DFT results

r2SCAN predicts that Cm₆ReO₁₂ (R-3) has an E_f of -3.18 eV atom⁻¹.
r2SCAN gives Be₂ReTa₂ (P4/mbm) a volume-specific absorption cross-section σ_abs/V of a small sphere in H₂O (400–700 nm) of 10 μm²/μm³ and a volume-specific absorption cross-section σ_abs/V of a small sphere in H₂O (700–1350 nm) of 4.3 μm²/μm³.